DFT results

When a neutral H_i center in trigonal Ge5SiSn2 in P3m1 (32-atom cell, chemical potentials of the pure elements) is calculated with DFT-PBEsol, the E_form is 1.01 eV.

When a neutral Vac_O center (next to 1 Al and 1 Ta) in triclinic Al2N4NbO2Ta in P1 (30-atom cell, chemical potentials of the pure elements) is calculated with DFT-PBE (remark: doubtful: it includes the strain energy of another functional's geometry), the E_form is 5.71 eV.

When a neutral Ge vacancy (site 2 of 3) in Sn2Si3Ge5 in Cm (30-atom cell, from the pure elements) is calculated with DFT-PBEsol, the E_form is 1.97 eV.

We ran RPBE on a neutral Si_Zr center (4-fold site) in tetragonal HfO8SiZr2 in I-4 (24-atom cell, chemical potentials of the pure elements) (remark: doubtful: it includes the strain energy of another functional's geometry) and found that its E_form is 3.07 eV.

We ran DFT-PBE on a neutral Vac_Ge center in tetragonal C3GeSi4 in P-4m2 (32-atom cell, chemical potentials of the pure elements) (remark: doubtful: it includes the strain energy of another functional's geometry) and found that its E_form is -2.79 eV.

We ran DFT (r2SCAN) on a neutral Vac_Al center (next to 8 Al and 4 Ta) in tetragonal Al6TaTi in P4/mmm (32-atom cell, chemical potentials of the pure elements) and found that its E_form is 2.44 eV.

When a neutral Vac_F center in tetragonal AsBaFZn in P4/nmm (32-atom cell, chemical potentials of the pure elements) is calculated with DFT-PBE (remark: doubtful), the E_form is 5.79 eV.

We ran PBEsol+D3(BJ) on a neutral Vac_Ga center in chalcopyrite silver gallium disulfide in I-42d (32-atom cell, chemical potentials of the pure elements) (remark: doubtful: it includes the strain energy of another functional's geometry) and found that its E_form is 4.65 eV.

We ran DFT-PBEsol on a neutral In_Sb center in orthorhombic GaInPSb in P222_1 (32-atom cell, chemical potentials of the pure elements) (remark: doubtful: it includes the strain energy of another functional's geometry) and found that its E_form is 1.18 eV.

We ran DFT (LDA) on a neutral Vac_Ba center in tetragonal Ba2O6TaZr in P4/mmm (30-atom cell, chemical potentials of the pure elements) (remark: doubtful: it includes the strain energy of another functional's geometry) and found that its E_form is 3.30 eV.

We ran DFT-PBEsol on a neutral Vac_N center (site 1 of 3) in rhombohedral N5NbTi4 in R-3m (40-atom cell, chemical potentials of the pure elements) and found that its E_form is 2.14 eV.

We ran DFT (LDA) on a neutral Vac_As center in InAs (indium monoarsenide) (32-site supercell, μ_As at the As-rich limit) and found that its E_form is 2.68 eV.

We ran DFT (r2SCAN) on a neutral Cd vacancy in wurtzite CdSe in P63mc (36-atom cell, Cd-rich) and found that its E_form is 3.86 eV.

When a neutral Vac_Ga center in rhombohedral GaO3Sc in R32 (40-atom cell, chemical potentials of the pure elements) is calculated with PET-OMat-S (machine-learned potential), the E_form is 8.51 eV.

When a neutral Ge_Si center in monoclinic Ge5Si in Cm (in-plane biaxial strain of +1.5%, (11-20) orientation (pseudocubic {110}), 24-atom simulation cell, Ge-rich growth conditions) is calculated with DFT-PBE, the E_form is 0.06 eV.

We ran optB86b-vdW on a neutral Vac_Se center (next to 3 Mo) in hexagonal MoSe4W in P-6m2 (24-atom cell, chemical potentials of the pure elements) (remark: doubtful: it includes the strain energy of another functional's geometry) and found that its E_form is 2.95 eV.

When a neutral Vac_Be center (site 3 of 3) in hexagonal Be10HfZr in P6/mmm (36-atom cell, chemical potentials of the pure elements) is calculated with r²SCAN+SOC (remark: doubtful: it includes the strain energy of another functional's geometry), the E_form is 2.69 eV.

When a neutral Ge-on-Pd antisite in Heusler LiPd2Ge in Fm-3m (32-atom cell, from the pure elements) is calculated with PET-OMat-S (machine-learned potential), the E_form is 1.25 eV.

We ran PET-MAD-S 1.6 (machine-learned potential) on a neutral Vac_Nb center in orthorhombic N3NbTa2 in Pmc2_1 (24-atom cell, chemical potentials of the pure elements) and found that its E_form is 3.87 eV.

We ran DFT-PBEsol on a neutral Se-on-S antisite in Cd2SSe in P4/mmm (32-atom cell, from the pure elements) and found that its E_form is 0.11 eV.

We ran MACE-MPA-0+D3(BJ) (machine-learned potential) on a neutral Al_i center in rhombohedral AlInMgO4 in R3m (28-atom cell, chemical potentials of the pure elements) and found that its E_form is 3.84 eV.

When a neutral Vac_Pt center (next to 2 Ge, 4 Pd and 4 Si) in monoclinic GePd2Pt2Si3 in Pm (32-atom cell, chemical potentials of the pure elements) is calculated with DFT-PBE, the E_form is 2.07 eV.

We ran PET-OMat-S (machine-learned potential) on a neutral Zr_Se center (site 4 of 5) in a sheet of Hf2Se5TeZr (27-atom cell, chemical potentials of the pure elements) and found that its E_form is 4.37 eV.

When a neutral N_i center in monoclinic B2NP in Cm (36-atom cell, chemical potentials of the pure elements) is calculated with DFT-PBE (remark: doubtful: it includes the strain energy of another functional's geometry), the E_form is 3.09 eV.

When a neutral C vacancy in 3C-SiC in F-43m (54-atom cell, Si-rich) is calculated with SevenNet-l3i5 (machine-learned potential), the E_form is 2.07 eV.

We ran DFT-PBEsol on a neutral He_i center in rhombohedral LiNaO6Ta2 in R3 (40-atom cell, chemical potentials of the pure elements) and found that its E_form is 0.98 eV.

We ran DFT-PBEsol on a neutral Vac_Al center in rhombohedral Al2InN5Sc2 in R-3m (40-atom cell, chemical potentials of the pure elements) and found that its E_form is 7.68 eV.

We ran PET-OMat-S (machine-learned potential) on a neutral P_Ga center (site 2 of 2) in monoclinic Ga2In3P3Sb2 in Cm (30-atom cell, chemical potentials of the pure elements) and found that its E_form is 1.88 eV.

We ran RPBE on a neutral Cu_i center in α-quartz silicon(IV) oxide (27-site supercell, μ_O at the O-rich limit) (remark: doubtful: it includes the strain energy of another functional's geometry) and found that its E_form is 4.78 eV.

When a neutral Si_Ge center in zinc-blende GeSi (54-site supercell, μ_Ge at the Ge-rich limit) is calculated with DFT-PBE, the E_form is -0.12 eV.

We ran MACE-MPA-0 (machine-learned potential) on a neutral Vac_Na center in hexagonal AsCuNa in P6_3/mmc (24-atom cell, chemical potentials of the pure elements) and found that its E_form is 1.99 eV.

When a neutral Se vacancy (next to 3 Bi and 3 Sb) in a sheet of BiSbSe3 (35-atom cell, from the pure elements) is calculated with DFT-PBEsol, the E_form is 1.82 eV.